First-principles data

1. (001) orthorhombic LaRhSi2 surface (space group Cmcm), 6.3 Å thick layer: PBEsol work function 3.8 eV
2. 6R-tantalum(IV) selenide, Rh atom occupying a Ta lattice site (site 1 of 2), substituted fraction x = 1/8: r²SCAN (remark: doubtful: the cells may differ in a second way, such as a distortion that only some of them made, so their differences needn't come from the stated change) density of states within about 0.4 eV of the Fermi level 0.434 states/eV per atom
3. rhombohedral ordered Ba0.5Sr0.5Te (space group R-3m), neutral Te vacancy, calculated in a cell of 28 atoms: HSE06 (remark: doubtful: the moment doesn't fit the electron count, so bands are partly filled on this k-mesh) calculated widest gap near the Fermi level 1.465 eV, calculated gap between filled and empty levels 0.000 eV, net spin moment of the cell 0.750 μB, largest spin moment on one atom 0.021 μB
4. orthorhombic CsK2Li3O12Se3 (space group Imm2): r²SCAN (remark: doubtful: the cell's symmetry or starting geometry may have kept it from a lower structure) hole mass (harmonic mean over directions) 2.359 m_e
5. rhombohedral CaMg2Pt9 (space group R-3m), neutral Mg vacancy, calculated in a cell of 36 atoms: r²SCAN density of states within about 0.4 eV of the Fermi level 0.566 states/eV per atom
6. PtTi2, (100) thin film, ~8 Å thick, outermost Pt replaced by Ag: HISS density of states within about 0.2 eV of the Fermi level 0.755 states/eV per atom
7. (11-20) rhombohedral EuRbS2 surface (space group R-3m), 4.1 Å thick layer: HSE06 electron affinity 3.9 eV
8. DyAl3, (111) film, about 7 Å thick, with Sc for the outermost Dy: r²SCAN work function 4.2 eV
9. SrMg2Y (space group P4/mmm): r²SCAN density of states within about 0.2 eV of the Fermi level 0.952 states/eV per atom, mean Fermi velocity 3.145 10⁵ m/s
10. (100) tetragonal Al5Fe2Ti surface (space group I4/mmm), 7.8 Å thick layer: PBEsol net moment 0.5 μB per atom
11. tetragonal At2Cl2Cs2Pb (space group I4/mmm), neutral H interstitial, calculated in a cell of 35 atoms: r2SCAN+rVV10 net spin moment of the cell 1 μB, largest spin moment on one atom 0.789 μB
12. monoclinic ordered Cs0.5Rb1.5CuAs (space group Pm), neutral Cs antisite on the Rb site (next to 4 As, 2 Cs, 4 Cu and 4 Rb), 32-atom cell, μ_i = μ_i(pure element): LDA (remark: doubtful: it includes the strain energy of another functional's geometry) defect formation energy -0.1 eV
13. monoclinic AlGaNSb (space group Cc), O atom occupying a N lattice site, substituted fraction x = 1/8: PBEsol substitution energy -1.9 eV
14. CsRu2AsP (space group Cmcm): r²SCAN density of states within about 0.4 eV of the Fermi level 0.483 states/eV per atom, shear modulus (Hill average) 29.02 GPa, Young's modulus (Hill average) 73.13 GPa, energy of mixing from CsRu2As2 and CsRu2P2 in the I4/mmm structure -5.707 meV/atom, Poisson's ratio (Hill average) 0.260, longitudinal speed of sound in a polycrystal 3.816 km/s
15. orthorhombic Ag5Cu3Pd (space group Imm2): N12 density of states within about 0.4 eV of the Fermi level 0.261 states/eV per atom, energy of mixing from PdCu8 and PdAg8 in the I4/mmm structure 63.06 meV/atom
16. (100) tetragonal Co2InNb2 surface (space group P4/mbm), 7.0 Å thick layer: vdW-DF (remark: doubtful: it includes the strain energy of another functional's geometry) surface energy 2.0 J/m²
17. (10-11) AlB2-type scandium diboride surface (space group P6/mmm), 17.1 Å thick layer: r²SCAN work function 3.8 eV [experiment: ScB2 (P6/mmm): work function = 2.9 eV (Richardson constant 4.6, thermionic emission)]
18. In2SeS (space group Pmn21), (110) surface, 3.8 Å film: HSE12 (remark: doubtful: it includes the strain energy of another functional's geometry) surface energy 0.3 J/m²
19. orthorhombic MoSi3V2Zr3 (space group Amm2): PBEsol density of states within about 0.4 eV of the Fermi level 0.847 states/eV per atom, spin polarisation near the Fermi level 19.67 %, largest spin moment on one atom 0.976 μB
20. (11-20) rhombohedral AgCl3Mg surface (space group R-3), 6.5 Å thick layer: PBEsol electron affinity 3.8 eV
21. PdCuAu3 (space group Cm): r²SCAN density of states within about 0.4 eV of the Fermi level 0.309 states/eV per atom
22. cubic CaF6Sn (space group Fm-3m), Ga atom occupying a Sn lattice site, substituted fraction x = 1/4: r²SCAN calculated widest gap near the Fermi level 6.279 eV, calculated gap between filled and empty levels 0.000 eV
23. (110) tetragonal FeZn surface (space group P4/mmm), 7.1 Å thick layer: LDA net moment 1.2 μB per atom
24. rhombohedral potassium metaborate (space group R-3c), Sn atom occupying a B lattice site, substituted fraction x = 1/12: PBEsol+D3(BJ) net spin moment of the cell 1 μB, largest spin moment on one atom 0.334 μB